Compound & Symmetry & System & Functional & Remark & Segregation energy per Si atom from the bulk to the relaxed fracture surface (negative for an embrittler) [eV] & Relative change in relaxed W_sep vs. the pure crystal [%] \\
\hline
ruthenium (Ru) & P6_3/mmc & decohesion at a (0001) layer of silicon atoms substituting for ruthenium, 3.95 Si atoms/nm² (1 per 4 primitive surface cells), charge-neutral supercell, cleaved between atomic layers 2.13 Å apart & r2SCAN & this method missed its lab check & -1.00 & -11.1 \\